Crystal, Case, Method, Remark, "Log10 of the permeability in mol/(m s Pa) (that cell's, dilute gas, 25 °C)", "Log10 of the permeability in mol/(m s Pa) (that cell's, dilute gas, 200 °C)", "Log10 of the permeability in mol/(m s Pa) (that cell's, dilute gas, 400 °C)", "Log10 of the permeability in mol/(m s Pa) (that cell's, dilute gas, 900 °C)"
densified a-SiO2, "one NO molecule, at one cell's limiting aperture, a ring window of 7 Si and 7 O atoms, centered 1.9 Å from the closest atom of the undeformed glass, nearest contact N–O 2.23 Å", transition-state theory on r2SCAN+rVV10, not checked against measurements; the glass is a bond-switching model; the search can miss sites where the gas takes an electron or reacts; a lower path may be missing; uncertain by an order of magnitude or more; a real film may be far more permeable, -50.3, -37.6, -31.2, -24.5